Simulation summary

At the AM05 level, the (111) surface of Pd2P (space group Fm-3m) (19.6 Å film) shows a D(E) averaged from about 0.2 eV below to about 0.2 eV above EF of 0.645 states/eV per atom.
At the DFT (r2SCAN) level, the (110) HfTa₃Si₂ surface (space group Fmm2, no. 42) (8.8 Å slab) shows a D(E) averaged from about 0.2 eV below to about 0.2 eV above EF of 0.572 states/eV per atom.
According to SOGGA, the (001) HfTaGe surface (space group I4/mmm, no. 139) (14.6 Å slab) has a D(E) averaged from about 0.2 eV below to about 0.2 eV above EF of 0.567 states/eV per atom.
At the r²SCAN+D3(BJ)-ATM level, Sr₂Ca₃Zn₂ (space group C2/m, no. 12) shows a D(E) averaged from about 0.2 eV below to about 0.2 eV above EF of 1.074 states/eV per atom.